Computed values

Q: What does r2SCAN meta-GGA give for SrVRuAs$_{2}$ (I$\bar{4}$m2)?
A: The magnitude of C$_{Q}$(V) is 4.01 MHz, the position of the highest-frequency peak in the vanadium NQR spectrum is 0.787 MHz, the electric field gradient V$_{zz}$ at Ru is 4.00 ×10²¹ V/m², the (V$_{xx}$ − V$_{yy}$)/V$_{zz}$ at the Ru site is 0.34, the magnitude of C$_{Q}$(Ru) is 44.5 MHz and the position of the highest-frequency peak in the ruthenium NQR spectrum is 13.1 MHz.

Q: What does r2SCAN meta-GGA give for CuGeSiP3 (Cm)?
A: The magnitude of C$_{Q}$(Ge) is 21.7 MHz, the position of the highest-frequency peak in the germanium NQR spectrum is 3.62 MHz, the electric field gradient V$_{zz}$ at Si is -2.23 ×10²¹ V/m² and the (V$_{xx}$ − V$_{yy}$)/V$_{zz}$ at the Si site is 0.06.

Task: estimate the r2SCAN meta-GGA result for Y10PdAl3 (P63/mmc).
Answer: magnitude of C$_{Q}$(Al) 5.06 MHz and position of the highest-frequency peak in the aluminum NQR spectrum 1.41 MHz

Task: estimate the r2SCAN+rVV10 result for acetamide (C$_{2}$H$_{5}$NO) (R3c).
Answer: magnitude of C$_{Q}$(N) 2.68 MHz and position of the highest-frequency peak in the nitrogen NQR spectrum 2.28 MHz

Task: estimate the r2SCAN+rVV10 result for K$_{2}$LiSbBr$_{6}$ (R$\bar{3}$).
Answer: magnitude of C$_{Q}$(Li) 0.013 MHz, position of the highest-frequency peak in the lithium NQR spectrum 0.006 MHz, electric field gradient V$_{zz}$ at Sb 0.56 ×10²¹ V/m², (V$_{xx}$ − V$_{yy}$)/V$_{zz}$ at the Sb site 0.00, magnitude of C$_{Q}$(Sb) 7.32 MHz and position of the highest-frequency peak in the antimony NQR spectrum 2.20 MHz

Task: estimate the r2SCAN meta-GGA result for V$_{2}$RuIr (Immm).
Answer: magnitude of C$_{Q}$(Ru) 21.5 MHz and position of the highest-frequency peak in the ruthenium NQR spectrum 5.98 MHz

Task: estimate the r2SCAN+U result for GeVO$_{4}$ (Cmmm).
Answer: magnitude of C$_{Q}$(V) 11.8 MHz and position of the highest-frequency peak in the vanadium NQR spectrum 2.53 MHz

Task: estimate the r2SCAN meta-GGA result for ordered Na$_{0.5}$Li$_{0.5}$TlF$_{4}$ (P2/m).
Answer: magnitude of C$_{Q}$(Li) 0.194 MHz, position of the highest-frequency peak in the lithium NQR spectrum 0.098 MHz, electric field gradient V$_{zz}$ at Tl 4.95 ×10²¹ V/m² and (V$_{xx}$ − V$_{yy}$)/V$_{zz}$ at the Tl site 0.29

Q: What does r2SCAN meta-GGA give for Ti$_{2}$Co$_{3}$Si (P6$_{3}$/mmc)?
A: The magnitude of C$_{Q}$(Co) is 27.0 MHz, the position of the highest-frequency peak in the cobalt NQR spectrum is 5.45 MHz, the electric field gradient V$_{zz}$ at Si is -2.48 ×10²¹ V/m² and the (V$_{xx}$ − V$_{yy}$)/V$_{zz}$ at the Si site is 0.00.

Task: estimate the r2SCAN meta-GGA result for SmTiO3Cl (C2/m).
Answer: magnitude of C$_{Q}$(Cl) 1.98 MHz and position of the highest-frequency peak in the chlorine NQR spectrum 1.14 MHz

Task: estimate the r2SCAN+rVV10 result for Sb$_{3}$NS$_{3}$ (P6$_{3}$/m).
Answer: magnitude of C$_{Q}$(N) 2.65 MHz, position of the highest-frequency peak in the nitrogen NQR spectrum 1.98 MHz, electric field gradient V$_{zz}$ at S -6.72 ×10²¹ V/m², (V$_{xx}$ − V$_{yy}$)/V$_{zz}$ at the S site 0.57, magnitude of C$_{Q}$(S) 11.3 MHz and position of the highest-frequency peak in the sulfur NQR spectrum 5.93 MHz

Task: estimate the r2SCAN+rVV10 result for RbHgUCl$_{6}$ (P$\bar{3}$1c).
Answer: magnitude of C$_{Q}$(Cl) 9.03 MHz and position of the highest-frequency peak in the chlorine NQR spectrum 4.62 MHz